Computed values

| formula | symmetry | system | functional | density of electronic states g(E) within roughly 0.4 eV on either side of the Fermi level [states/eV per atom] |
|---|---|---|---|---|
| ordered Ge0.5Si4.5C | P1, #1 | neutral V_C (site 1 of 2), 24-atom cell | optB88-vdW | 0.139 |